ZrSn3S4Se4 (P3m1)
functional: rVV10
remark: without LO-TO splitting
highest optical phonon frequency at Γ: 316 1/cm

Ti5Ir (Cmmm)
functional: MACE-MPA-0 (machine-learned potential)
remark: without LO-TO splitting
highest optical phonon frequency at Γ: 213 1/cm

C16 Zr2Ni (I4/mcm), ε_[110] = +0.75%, uniaxial
functional: EAM (force field)
remark: without LO-TO splitting
highest optical phonon frequency at Γ: 263 1/cm

HfPtCu2 (P4/mmm)
functional: HSE06
remark: without LO-TO splitting
highest optical phonon frequency at Γ: 176 1/cm

HfZr3Ge2N2 (P3m1)
functional: PBEsol
remark: without LO-TO splitting
highest optical phonon frequency at Γ: 540 1/cm

Al6As5Sb (P-4m2), at 1 GPa
functional: PBEsol
remark: without LO-TO splitting
highest optical phonon frequency at Γ: 381 1/cm

LiBiCl6 (P312)
functional: LDA
remark: without LO-TO splitting
highest optical phonon frequency at Γ: 319 1/cm

Ca2SF2 (P-3m1), +4.5% shear strain between [0001] and [1-100]
functional: PBEsol
remark: without LO-TO splitting
highest optical phonon frequency at Γ: 330 1/cm

RbIBr2 (P63/mmc)
functional: r2SCAN
remark: without LO-TO splitting
highest optical phonon frequency at Γ: 203 1/cm

Nb2CuCS2 (P3m1)
functional: PBEsol
remark: without LO-TO splitting
highest optical phonon frequency at Γ: 642 1/cm

Be4Se3O (P-43m), ε_[110] = +2%, uniaxial
functional: r2SCAN
remark: without LO-TO splitting
highest optical phonon frequency at Γ: 656 1/cm

A15 V3Ge (Pm-3n)
functional: PET-OMat-S (machine-learned potential)
remark: without LO-TO splitting
highest optical phonon frequency at Γ: 253 1/cm

MgTiZn2 (Fm-3m)
functional: MACE-MPA-0 (machine-learned potential)
remark: without LO-TO splitting
highest optical phonon frequency at Γ: 272 1/cm

NiPt (Pm-3m)
functional: LDA
remark: without LO-TO splitting
highest optical phonon frequency at Γ: 224 1/cm

Al2PSb (C2/m), constrained to the Ga2PSb lattice
functional: PBEsol
remark: without LO-TO splitting
highest optical phonon frequency at Γ: 304 1/cm

Ti3N (P6322)
functional: PBEsol
remark: without LO-TO splitting
highest optical phonon frequency at Γ: 601 1/cm

Pt5Au (P4/mmm), at 10 gigapascals
functional: HSE06
remark: without LO-TO splitting
highest optical phonon frequency at Γ: 210 1/cm

HfNbSe4 (P2/m)
functional: HSE06+D3(BJ)
remark: without LO-TO splitting
highest optical phonon frequency at Γ: 291 1/cm

Ba2CaLaSb2 (P-4m2)
functional: HSE06
remark: without LO-TO splitting
highest optical phonon frequency at Γ: 168 1/cm

Ti2RhNi (P4/mmm), constrained to the Sc2RhNi lattice
functional: PBEsol
remark: without LO-TO splitting
highest optical phonon frequency at Γ: 235 1/cm

thortveitite-type In2Ge2O7 (C2/m), +3.6% shear strain between [100] and [010]
functional: r2SCAN
remark: without LO-TO splitting
highest optical phonon frequency at Γ: 1020 1/cm

In3Al2As5 (R3m)
functional: MACE-MPA-0 (machine-learned potential)
remark: without LO-TO splitting
highest optical phonon frequency at Γ: 332 1/cm

fluorite-type SrCl2 (Fm-3m)
functional: HSE06+D3
remark: without LO-TO splitting
highest optical phonon frequency at Γ: 181 1/cm

Zr2AuZn (I4/mmm)
functional: PET-OMat-S (machine-learned potential)
remark: without LO-TO splitting
highest optical phonon frequency at Γ: 197 1/cm

ScIrCoIn (F-43m)
functional: PET-OMat-S (machine-learned potential)
remark: without LO-TO splitting
highest optical phonon frequency at Γ: 240 1/cm

Ti3C2N (I4/mmm)
functional: PBEsol
remark: without LO-TO splitting
highest optical phonon frequency at Γ: 656 1/cm

CaPdBr5 (C2/c)
functional: SevenNet-0 (machine-learned potential)
remark: without LO-TO splitting
highest optical phonon frequency at Γ: 220 1/cm

Hg2Zn3Se4Te (R3m), at 8 gigapascals
functional: MACE-MPA-0 (machine-learned potential)
remark: without LO-TO splitting
highest optical phonon frequency at Γ: 249 1/cm

InAl3Sb2As2 (R3m)
functional: vdW-DF2
remark: without LO-TO splitting
highest optical phonon frequency at Γ: 325 1/cm

La2InFeO6 (R-3), constrained to the La2GaFeO6 lattice
functional: SevenNet-l3i5 (machine-learned potential)
remark: without LO-TO splitting
highest optical phonon frequency at Γ: 819 1/cm

RbAsS2 (Cc)
functional: LDA
remark: without LO-TO splitting
highest optical phonon frequency at Γ: 429 1/cm

BaPdCdGa (R3m)
functional: PET-MAD-S 1.6 (machine-learned potential)
remark: without LO-TO splitting
highest optical phonon frequency at Γ: 163 1/cm